| crystal | space group | system | method | specific surface energy [J/m^2] |
|---|---|---|---|---|
| Sc3RuRh2Ga3(10-10) surface | P-62m | d_slab = 6.3 Å | r2SCAN meta-GGA | 1.76 |